compound  symmetry  system  theory  remark  electron affinity χ [eV]  measured
ordered GaSe0.5S0.5  P3m1  ultrathin sheet, 1 monolayer  HSE  doubtful  3.57  -
NaMo3S3  P63/m  (0001) surface, 4.4 Å film  GGA-PBE  -  4.04  -
t-zirconia  -  (100) face, slab thickness = 7.2 Å  HSEsol  -  1.93  ZrO2 (phase not stated): electron affinity = 2.5 eV
antifluorite sodium telluride  -  (110) face, slab thickness = 12.9 Å  GGA-PBE  -  2.68  -
ordered Ga0.5Al0.5As  P3m1  (11-20) face, slab thickness = 4.0 Å  r²SCAN+D4  -  3.65  -
anatase (titanium dioxide)  -  (110) face, slab thickness = 6.7 Å  HSE  -  3.72  TiO2 (anatase, I41/amd): electron affinity = 3.9 eV
alpha-LiSiNO  -  (100) face, slab thickness = 7.8 Å  WC  -  2.50  -
wurtzite gallium antimonide  P63mc  (11-20) face, slab thickness = 6.6 Å  revPBE  -  4.24  GaSb (cubic, F-43m): electron affinity = 4.06 eV (300 K)
ordered In0.5Ga0.5Se  Pm  ultrathin sheet, 2 ML  PBE+D3(BJ)  -  4.37  -
tetragonal tin monoxide  -  ultrathin sheet, 3 ML  r²SCAN+D3(BJ)  -  3.79  SnO (P4/nmm): electron affinity = 3.8 eV (printed film about 4 nm thick, UPS)
w-boron nitride  P63mc  (11-20) face, slab thickness = 7.7 Å  HSE06@PBE  -  2.08  BN (cubic, F-43m): electron affinity = -0.3 eV
GST124 (GeSb2Te4)  R3m  ultrathin sheet, 1 monolayer  r²SCAN  doubtful  4.12  -
Ruddlesden-Popper Ba2ZrO4  I4/mmm  (001) face, slab thickness = 13.4 Å  GGA-PBEsol  -  0.95  -
ordered Si0.5Ge0.5  Pmma  (001) face, H-terminated 5.5 Å slab  LDA  -  3.56  -
AuAlAsBr  Cc  (010) face, slab thickness = 13.7 Å  r²SCAN+D4  -  3.41  -
ordered PbTe0.25S0.25Se0.5  P4mm  (110) face, slab thickness = 12.3 Å  r²SCAN  -  3.49  -
ordered GaTe0.5Se0.25S0.25  -  ultrathin sheet  PBE+D3  doubtful  4.04  -
MgCd2Cl6  P-31m  ultrathin sheet, 3 ML  HSE06@PBE  -  3.61  -
lithium magnesium nitride (LiMgN)  P42/mmc  (101) face, slab thickness = 11.5 Å  PBEsol+D3(BJ)  -  1.94  -
ordered Mg0.5Zn0.5O  P3m1  (11-20) face, slab thickness = 6.6 Å  HSE06+D3(BJ)  -  3.13  -
SrCdF4  R-3m  (11-20) surface, 4.0 Å film  GGA-PBEsol  -  2.72  -
PbF2  Fm-3m  (111) surface, 10.4 Å film  rSCAN  -  2.42  -
WTiO4  Imm2  (100) surface, 6.0 Å film  r²SCAN  -  3.88  -
SnSSe  -  sheet, under +2.4% of biaxial strain in its plane  HSE  doubtful  4.97  -